DFT (PBEsol) predicts that Ag₃Ga₂Sr in C2/m has a lowest zone-centre optic mode frequency (negative when imaginary) of 44.23 cm^-1.